Simulation summary

Q: What does DFT-PBEsol give for the (100) facet of Mg₅HfAu₆ (C2/m, no. 12) (slab thickness = 7.0 Å)?
A: The work function Φ is 4.1 eV.

Task: estimate the r2SCAN+rVV10 result for CaY₂Zn₂ (P4/mbm, no. 127).
Answer: density of states within about 0.2 eV of the Fermi energy 1.045 states/eV per atom

Q: What does HISS+SOC give for the (110) surface of SbPS4 (C2221) (10.9 Å film) (remark: doubtful: the cells may differ in a second way, such as a distortion that only some of them made, so their differences needn't come from the stated change)?
A: The CBM depth below vacuum is 3.9 eV.

Task: estimate the r2SCAN+D3(BJ) result for Sb replacing Ir in Ba₂Ir₃O₉ (I23, no. 197) (on 1 of 6 sublattice sites).
Answer: substitutional energy -2.7 eV

Q: What does DFT-r2SCAN give for RbLiTe (P4/nmm)?
A: The lattice parameter a is 4.958 Å and the c-axis lattice parameter is 7.953 Å.

Q: What does DFT-PBEsol give for neutral Al on the Cr site in CrGa₂AlO₆ (R3, no. 146) (40 atoms per supercell, pure elements as reference)?
A: The formation energy is -2.9 eV.

Q: What does DFT-r2SCAN give for the (100) surface of WRuO4 (Cmmm) (6.8 Å film)?
A: The surface formation energy is 1.4 J m⁻².

Task: estimate the DFT (LDA) result for the (001) facet of HfNi₂Te₃ (C2/m, no. 12) (slab thickness = 14.2 Å) (remark: doubtful: it includes the strain energy of another functional's geometry).
Answer: surface formation energy 0.6 J m⁻²

Q: What does DFT-r2SCAN give for Ni substituting for Co in L12 TiCo3 (Pm-3m) (1 in 24) (remark: doubtful: the k-mesh, or the interpolation on it, may be too coarse)?
A: The total spin magnetic moment of the cell is 22.12 μB.

Q: What does r2SCAN+rVV10 give for Pb substituting for Sb in RbLi2SbBr6 (R-3) (1 in 4)?
A: The total spin magnetic moment of the cell is 1 μB and the maximum site-projected spin moment is 0.172 μB.

Task: estimate the SCAN+rVV10 result for the (100) facet of Y₈Ag₂Ga (C2/m, no. 12) (slab thickness = 8.4 Å) (remark: doubtful: it includes the strain energy of another functional's geometry).
Answer: surface formation energy 1.4 J m⁻²

Q: What does SOGGA give for a neutral Al vacancy (site 3 of 6) in Al₃As₂Sb (P1, no. 1) (24 atoms per supercell, pure elements as reference) (remark: doubtful)?
A: The formation energy is 2.8 eV.

Q: What does DFT (LDA) give for a (010) film of MoPt5 (about 12 Å thick)?
A: The work function Φ is 5.5 eV.

Task: estimate the DFT-HSE06 result for the (001) facet of LaFeF₆ (Fm-3m, no. 225) (slab thickness = 4.3 Å).
Answer: ionization potential (IP) 8.2 eV

Q: What does r2SCAN+SOC give for neutral Ag on the Al site (site 1 of 3) in AgCu₄Al₃ (Pmma, no. 51) (32-atom supercell)?
A: The density of states within about 0.4 eV of the Fermi energy is 0.225 states/eV per atom.

Task: estimate the DFT-HSE06 result for the (100) facet of SrVCoP₂ (I-4m2, no. 119) (slab thickness = 3.8 Å) (remark: doubtful).
Answer: computed energy gap 0.9 eV

Q: What does BEEF-vdW give for CsKMg₂SbAs (Imm2, no. 44)?
A: The S-wave velocity of the polycrystalline material is 1.831 km s⁻¹ and the Debye temperature (elastic) is 186.8 K.

Task: estimate the SevenNet-0 (machine-learned potential) result for the neutral H interstitial in TiCoNi₂Al₄ (P4/mmm, no. 123) (32 atoms per supercell, pure elements as reference).
Answer: formation energy 0.0 eV

Task: estimate the DFT-r2SCAN result for the (10-10) facet of VGaO₃ (P6₃/mmc, no. 194) (slab thickness = 5.5 Å).
Answer: mean nearest-neighbour (NN) spacing 1.848 Å, distance between the top and bottom atomic planes of the slab 4.307 Å and minimum interatomic distance 1.781 Å

Task: estimate the DFT-PBEsol result for Ag replacing Pt (next to 8 Al, 1 Cu, 4 Ni and 1 Pt) in Pt₂Ni₃CuAl₆ (Cm, no. 8) (on 1 of 6 sublattice sites).
Answer: substitutional energy 2.1 eV

Task: estimate the DFT-r2SCAN result for the (11-20) facet of Ti₄C₂GeSn (P-6m2, no. 187) (slab thickness = 7.8 Å).
Answer: mean nearest-neighbour (NN) spacing 2.227 Å, distance between the top and bottom atomic planes of the slab 6.699 Å and minimum interatomic distance 1.998 Å

Task: estimate the DFT-PBEsol result for Pt replacing Rh in Ba₆RhPd₂Au (R3, no. 146) (on 1 of 4 sublattice sites).
Answer: density of states within about 0.4 eV of the Fermi energy 0.613 states/eV per atom

Task: estimate the DFT-PBEsol result for SrBeSbH (P3m1).
Answer: compression modulus 53 GPa

Task: estimate the DFT-HSE06 result for the (100) facet of Pd₄Au₃Sn (I4/mmm, no. 139) (slab thickness = 10.4 Å).
Answer: density of states within about 0.2 eV of the Fermi energy 0.235 states/eV per atom

Q: What does DFT-PBEsol give for Cr replacing vanadium (site 3 of 3) in Ba₂V₃O₉ (P2₁, no. 4) (on 1 of 6 sublattice sites)?
A: The total spin magnetic moment of the cell is 3 μB.

Q: What does DFT-HSE06 give for the (010) facet of SrSbS₂I (P2₁/m, no. 11) (slab thickness = 13.1 Å)?
A: The computed energy gap is 2.6 eV.

Q: What does DFT-HSE06 give for the (010) facet of Sn₂GeSi (P2₁/m, no. 11) (8.6 Å film with H-terminated surfaces)?
A: The ionization potential (IP) is 4.9 eV.

Q: What does SevenNet-l3i5 (machine-learned potential) give for C replacing Ge in GeS₂ (I-42d, no. 122) (on 1 of 10 sublattice sites)?
A: The substitutional energy is 2.9 eV.

Task: estimate the DFT-HSE06 result for the (100) surface of CaHOF (Pmn21) (10.6 Å film).
Answer: computed energy gap 5.8 eV

Q: What does r2SCAN+rVV10+SOC give for neutral Zn on the Ti site (site 2 of 3) in Ti₅MoZn₄ (P4/mmm, no. 123) (40-atom supercell)?
A: The density of states within about 0.4 eV of the Fermi energy is 0.777 states/eV per atom.

Task: estimate the DFT-r2SCAN result for WRuCu₂Al₆ (Amm2, no. 38).
Answer: lattice parameter a 4.313 Å, b lattice parameter 4.274 Å, c-axis lattice parameter 15.18 Å, calculated density 6.814 g/cm³, mean nearest-neighbour (NN) spacing 2.548 Å and minimum interatomic distance 2.466 Å

Q: What does PBEsol+DMFT give for a (010) film of V2FePt3 (about 11 Å thick ({110} on the underlying tetragonal axes), with Ni for the outermost Pt)?
A: The largest persistent d-electron local moment in the paramagnet is 1.023 μB, the instantaneous d-shell moment (maximum over sites) is 2.258 μB and the quasiparticle mass enhancement is 1.873.